{"compound": "O vacancy in amorphous In–Ga–Zn–O with a cation ratio In:Ga:Zn of 3:2:1", "system": "sample #8, 174 atoms", "method": "DD-PBE0 + transition-state theory with r2SCAN prefactors", "remark": "a learned potential made the glass; not checked against measurements", "log10 of the defect's diffusivity in cm²/s (charge +2, at 100 °C)": -20.8, "log10 of the defect's diffusivity in cm²/s (charge +2, at 200 °C)": -16.8, "log10 of the defect's diffusivity in cm²/s (charge +2, at 300 °C)": -14.2, "log10 of the defect's diffusivity in cm²/s (charge +2, at 400 °C)": -12.3}
{"compound": "β-ZrF4(100)", "system": "reaction Zr* + 4 F* + 2 CH3OH(g) → Zr vacancy + ZrF2(OCH3)2(g) + 2 HF(g) at a top Zr atom (originally bonded to 6 F), 1.54 nm² cell", "method": "RPBE//r2SCAN+rVV10", "remark": "r2SCAN+rVV10 missed its lab check on which materials etch", "overall reaction energy per atom removed [eV]": 1.57}